Q: What does HSE06 give for Bi2TeS2 (space group R-3m)?
A: The computed least direct gap is 1.41 eV.

Task: estimate the r²SCAN+U result for K4Cu3O2(BO3) (space group P-4).
Answer: computed least direct gap 2.24 eV

Q: What does r²SCAN give for Ga2In6Sr3BaGe15 (space group R3, no. 146)?
A: The computed least direct gap is 0.70 eV.

Task: estimate the HSE06 result for Mg3TeO6 (space group R3).
Answer: computed least direct gap 5.23 eV and computed band gap with spin-orbit coupling 5.12 eV